Task: estimate the PBEsol result for Ti4CN3 in P2/m.
Answer: lowest optical phonon at the zone centre (negative if imaginary) 221.3 cm⁻¹, electron-phonon coupling constant λ 0.493 and electrons' mean free path at 300 K 5.831 nm

Task: estimate the HSE06 result for B2Co2Hf in I4/mmm.
Answer: lowest optical phonon at the zone centre (negative if imaginary) 176.5 cm⁻¹

Q: What does CHGNet 0.3.0 (machine-learned potential) give for AgCo3NbNi in R3m ((0001) in-plane biaxial strain of +1.5%, no out-of-plane cell relaxation)?
A: The lowest optical phonon at the zone centre (negative if imaginary) is -64.11 cm⁻¹.

Task: estimate the PET-MAD-S 1.6 (machine-learned potential) result for HP-clinoenstatite magnesium metasilicate (at p = 4 GPa).
Answer: lowest optical phonon at the zone centre (negative if imaginary) 171.2 cm⁻¹